Simulation summary

## trigonal Nb5MoCN5 (P3m1)
PET-OMat-S (machine-learned potential) results
elastic constant C44: 172.2 GPa
Poisson's ratio (Hill average): 0.248
longitudinal speed of sound in a polycrystal: 8.337 km/s
transverse speed of sound in a polycrystal: 4.823 km/s
elastic Debye temperature: 715.5 K

## hexagonal PtZnGa (P-62m)
PET-OMat-S (machine-learned potential) results
elastic constant C44: 47.74 GPa
Poisson's ratio (Hill average): 0.381
longitudinal speed of sound in a polycrystal: 3.707 km/s
transverse speed of sound in a polycrystal: 1.623 km/s
elastic Debye temperature: 217.8 K

## hexagonal Sc3AuZn3Si2 (P-62m)
PET-MAD-S 1.6 (machine-learned potential) results
elastic constant C44: 77.17 GPa
Poisson's ratio (Hill average): 0.246
longitudinal speed of sound in a polycrystal: 5.318 km/s
transverse speed of sound in a polycrystal: 3.088 km/s
elastic Debye temperature: 397.5 K

## tetragonal NiZnAs (P4/nmm)
SevenNet-l3i5 (machine-learned potential) results
elastic constant C44: 22.66 GPa
Poisson's ratio (Hill average): 0.413
longitudinal speed of sound in a polycrystal: 4.007 km/s
transverse speed of sound in a polycrystal: 1.546 km/s
elastic Debye temperature: 212.8 K

## trigonal TaMn3Ge2C2 (P3m1)
SevenNet-l3i5 (machine-learned potential) results
elastic constant C44: 63.87 GPa
Poisson's ratio (Hill average): 0.364
longitudinal speed of sound in a polycrystal: 5.252 km/s
transverse speed of sound in a polycrystal: 2.426 km/s
elastic Debye temperature: 355.9 K

## rhombohedral Sr2PtCu (R3m)
MACE-MPA-0 (machine-learned potential) results
elastic constant C44: 6.86 GPa
Poisson's ratio (Hill average): 0.284
longitudinal speed of sound in a polycrystal: 2.569 km/s
transverse speed of sound in a polycrystal: 1.411 km/s
elastic Debye temperature: 146.8 K

## TiMnCoSn (F-43m)
DFT-PBEsol results
elastic constant C44: 107.4 GPa
Poisson's ratio (Hill average): 0.275
longitudinal speed of sound in a polycrystal: 6.245 km/s
transverse speed of sound in a polycrystal: 3.478 km/s
elastic Debye temperature: 485.0 K

## rhombohedral Cd3Hg2Zn2Se7 (R3m)
PET-OMat-S (machine-learned potential) results
elastic constant C44: 15.32 GPa
Poisson's ratio (Hill average): 0.331
longitudinal speed of sound in a polycrystal: 3.382 km/s
transverse speed of sound in a polycrystal: 1.699 km/s
elastic Debye temperature: 186.1 K

## rhombohedral ZnIn4P4S (R3m)
MACE-MPA-0 (machine-learned potential) results
elastic constant C44: 23.77 GPa
Poisson's ratio (Hill average): 0.316
longitudinal speed of sound in a polycrystal: 4.785 km/s
transverse speed of sound in a polycrystal: 2.484 km/s
elastic Debye temperature: 280.9 K

## Ag2GaAlO4 (I-4)
SevenNet-0 (machine-learned potential) results
remark: doubtful: the cell is unstable against strain in DFT
elastic constant C44: 18.82 GPa
Poisson's ratio (Hill average): 0.413
longitudinal speed of sound in a polycrystal: 4.780 km/s
transverse speed of sound in a polycrystal: 1.839 km/s
elastic Debye temperature: 260.3 K

## rhombohedral CoNi3 (R-3m)
EAM (force field) results
elastic constant C44: 32.30 GPa
Poisson's ratio (Hill average): 0.418
longitudinal speed of sound in a polycrystal: 5.056 km/s
transverse speed of sound in a polycrystal: 1.898 km/s
elastic Debye temperature: 287.7 K

## tetragonal PtIr2Cu (P4/mmm)
DFT-HSE06 results
elastic constant C44: 163.5 GPa
Poisson's ratio (Hill average): 0.314
longitudinal speed of sound in a polycrystal: 4.710 km/s
transverse speed of sound in a polycrystal: 2.455 km/s
elastic Debye temperature: 341.1 K